Ba<sub>2</sub>PbZr<sub>3</sub>O<sub>9</sub> (No. 123) | MACE-MPA-0 (machine-learned potential) | Voigt–Reuss–Hill shear modulus 79.49 GPa | Young's modulus E in the Hill approximation 203.5 GPa | c<sub>11</sub> 287.3 GPa | c<sub>12</sub> 90.31 GPa | c<sub>13</sub> 86.40 GPa | c<sub>33</sub> 286.6 GPa